First-principles data

| Crystal | Symmetry | Method | Result |
|---|---|---|---|
| AuAsO2 | #5 | r²SCAN+rVV10 | mean phonon frequency (Au) 96 cm-1; mean phonon frequency (As) 284 cm-1; mean phonon frequency (O) 455 cm-1 |
| ordered SnSe0.5S0.5 | #31 | r²SCAN+rVV10 | mean phonon frequency (Sn) 92 cm-1; mean phonon frequency (Se) 127 cm-1; mean phonon frequency (S) 200 cm-1 |
| orthorhombic PbO | - | r²SCAN+rVV10 | mean phonon frequency (Pb) 90 cm-1; mean phonon frequency (O) 341 cm-1 |
| Al3Pt5 | #55 | r2SCAN meta-GGA | mean phonon frequency (Pt) 109 cm-1; mean phonon frequency (Al) 268 cm-1 |
| K2Sc2NpS6 | C2/m | r²SCAN+rVV10 | mean phonon frequency (K) 122 cm-1; mean phonon frequency (Sc) 209 cm-1; mean phonon frequency (Np) 105 cm-1; mean phonon frequency (S) 228 cm-1 |
| CaYAgTe3 | Pnma | r²SCAN+rVV10 | mean phonon frequency (Ag) 85 cm-1; mean phonon frequency (Ca) 137 cm-1; mean phonon frequency (Y) 132 cm-1; mean phonon frequency (Te) 100 cm-1 |
| TlClO3 | #160 | r2SCAN meta-GGA | mean phonon frequency (Tl) 40 cm-1; mean phonon frequency (Cl) 474 cm-1; mean phonon frequency (O) 397 cm-1 |
| Mo3Cs2O10 | #15 | r2SCAN meta-GGA | mean phonon frequency (Cs) 56 cm-1; mean phonon frequency (Mo) 277 cm-1; mean phonon frequency (O) 434 cm-1 |